Simulation summary

[GGA-PBE] SrSi2-type BaSi2: net magnetic moment μ = 0.00 Bohr magnetons per atom
[r2SCAN+rVV10] Li2BaI4 (I422, tetragonal): net magnetic moment μ = 0.00 Bohr magnetons per atom
[r2SCAN+rVV10] CePdP (P63/mmc): net magnetic moment μ = 0.00 Bohr magnetons per atom
[r²SCAN] TbNi2Ge2 (I4/mmm, tetragonal) (remark: 4f moments left out): net magnetic moment μ = 0.00 Bohr magnetons per atom
[r²SCAN] Th2SeS (R-3m): net magnetic moment μ = 0.00 Bohr magnetons per atom
[r²SCAN] LiSi2N3 (Cmc21): net magnetic moment μ = 0.00 Bohr magnetons per atom
[r²SCAN] NaBa3SbO6 (R-3c): net magnetic moment μ = 0.00 Bohr magnetons per atom
[r²SCAN] KAu(IO3)4 (P-1, triclinic): net magnetic moment μ = 0.00 Bohr magnetons per atom